{"compound": "Ru(CO)3 adsorbed on Ru(0001) with an O precoverage of 12.6 nm⁻²", "system": "slab cell with a surface area of 1.59 nm²", "method": "rev-vdW-DF2", "remark": "this method missed its lab check on clean surfaces; the clean surface's cell may differ in width; it binds differently on the clean surface", "weakening of adsorption relative to the clean surface (positive if weaker) [eV]": 1.79}